Simulation summary

Within r2SCAN+rVV10, CrRbCl3 (C2/c, no. 15) is found to have a calculated bandgap of 1.08 eV.

LaCu3Fe4O12 (Im-3) was studied in PBE, where its calculated bandgap equals 0.00 eV.

Within r2SCAN, CoLiNa2O4 (P-1, no. 2) is found to have a calculated bandgap of 0.32 eV.

RhLuGe (Pnma, no. 62) was studied in PBEsol, where its calculated bandgap equals 0.00 eV.

MnRb2F5 (P4/mmm, no. 123) was studied in HSE06, where its calculated bandgap equals 4.11 eV.

Within DD-r2SCANH with spin-orbit coupling, CsTaCl6 (C2/c) is found to have a calculated bandgap of 5.57 eV.

Within HSE06, VFe3Li2O8 (Amm2, no. 38) is found to have a calculated bandgap of 3.26 eV.

Within r2SCAN+rVV10, HgKCs3Se3 (P-62c, no. 190) is found to have a calculated bandgap of 1.86 eV.

Within r2SCAN, WGdB (P-62m, no. 189) is found to have a calculated bandgap of 0.00 eV.

Within r2SCAN, VIrO4 (P2_12_12, no. 18) is found to have a calculated bandgap of 0.34 eV.

Within r2SCAN, Al2BaSe4 (I422, no. 97) is found to have a calculated bandgap of 3.68 eV.

Within HSE06, BeAg2O2 (Ibam, no. 72) is found to have a calculated bandgap of 2.38 eV.